Calculated properties

Calculations on Sn diffusion via vacancies in ZrSi$_2$ (Cmcm, orthorhombic) (on Si's site, paired with a vacancy of Si, axes c < a < b) with RPBE on r²SCAN geometries (remark: not checked against measurements; activation energies built on it missed their lab check) yield a migration barrier within the (010) plane of 0.91 eV, an E$_m$ (3D), upper bound of 2.30 eV and an E$_{saddle}$,max (solute hops) − E$_{min}$ (solute–vacancy pair) of 0.45 eV.